[HISS] LaYPo2 [P4/mmm] (remark: doubtful: the cell and its end members may not have kept one structure): alloy formation enthalpy from the Fm-3m parent compounds LaPo and YPo = 29.93 meV/atom
[LDA+SOC] LaY3Po4 [Pm-3m] (remark: doubtful: it includes the strain energy of another functional's geometry): alloy formation enthalpy from the Fm-3m parent compounds LaPo and YPo = 20.62 meV/atom